Simulation summary

When the band of the free N-H stretch of hydrogen-bonded NH2 bonded to Si (the higher in wavenumber of 2 such; one mode per cell) at the reacting site after the step N-HfCl(NH2)2* + NH3 → N-Hf(NH2)3* + HCl (earlier: HfCl4 binds at N-H and loses Cl as HCl, then NH3 replaces the grafted group's Cl with NH2, releasing HCl (twice)) on β-Si3N4(0001) with 6.0 NH2/nm² and 6.0 NH/nm² (1.5 nm² cell) is calculated with r2SCAN+rVV10 (remark: the product may have lower forms), the average bond length for the stretching mode is 1.011 Å and the Cartesian interatomic force constant along the bond is 42.1 eV/Å². We ran PBEsol on the band of the Ga-O stretch of O bonded to Ga and W (one mode per cell) at the reacting site after the step O-H* + WF6 → O-WF5* + HF on amorphous InGaZnO4 with 6.9 OH/nm² (1.2 nm² cell) (remark: one small patch, and a learned potential made the glass; the product may have lower forms) and found that its average bond length for the stretching mode is 1.895 Å. We ran PBEsol on the band of the Ru-C stretch of C bonded to O and Ru (one mode per cell) at the reacting site after the step CoCp(CO)2 → Co(C5H5)(CO)* + CO* on pristine Ru(0001) (1.0 nm² cell) (remark: the product may have lower forms) and found that its average bond length for the stretching mode is 1.869 Å. We ran rev-vdW-DF2 on the band of the antisymmetric Hf-O stretch of O bonded to C and two Hf (mixed with the symmetric Hf-O stretch of OH bonded to two Hf; one mode per cell) at the reacting site after the step O-H* + Hf(OMe)4 → O-Hf(OMe)3* + MeOH on hydroxylated (-111) face of monoclinic-phase HfO2 with singly coordinated OH at 2.3 nm⁻² and bridging OH at 2.3 nm⁻² (1.3 nm² cell) (remark: the product may have lower forms) and found that its average bond length for the stretching mode is 2.073 Å. When the band of the antisymmetric Hf-Cl stretch of Cl bonded to Hf (one mode per cell) at the reacting site before the step O-HfCl3* + H2Se → O-HfCl2(SeH)* + HCl (earlier: HfCl4 binds at O-H and loses Cl as HCl) on α-cristobalite SiO2(101) with 4.9 single silanols per nm² (1.6 nm² cell) is calculated with HSE06-D3(BJ), the average bond length for the stretching mode is 2.362 Å. When the band of the antisymmetric Si-C stretch of CH3 bonded to Si (one mode per cell) at the reacting site after the step SiMe3* → SiMe2* + Me* (earlier: SiMe3(NMe2) dissociates at its bond to NMe2) on pristine Al(111) (1.1 nm² cell) is calculated with rev-vdW-DF2 (remark: the product may have lower forms), the average bond length for the stretching mode is 1.931 Å. When the band of the Si-Cl stretch of Cl bonded to Si (mixed with the antisymmetric Si-C stretch of C bonded to four Si; 2 modes per cell) at the reacting site after the step SiH2Cl2(g) → SiH2Cl* + Cl* (at the two atoms of one dimer (bare Si and bare C)) on otherwise H-covered Si(001)-2×1 (2.4 nm² cell) is calculated with r2SCAN+rVV10 (remark: the product may have lower forms), the average bond length for the stretching mode is 2.061 Å and the Cartesian interatomic force constant along the bond is 14.2 eV/Å². We ran r2SCAN+rVV10 on the band of the symmetric P-H stretch of PH2 bonded to Ge (one mode per cell) at the reacting site after the step PH3(g) → PH2* + H* (at the two atoms of one dimer (bare Ge and bare Ge)) on bare Ge(001)-2×1 (2.6 nm² cell) (remark: the product may have lower forms) and found that its average bond length for the stretching mode is 1.424 Å and its Cartesian interatomic force constant along the bond is 19.5 eV/Å². When the band of the O-H stretch of hydrogen-bonded OH bonded to Ti (the lower in wavenumber of 2 such; 2 modes per cell) on anatase TiO2(001) surface carrying 4.7 terminal OH groups per nm² (1.3 nm² cell) is calculated with rev-vdW-DF2 (remark: the real surface's full reconstruction is left out), the average bond length for the stretching mode is 1.016 Å.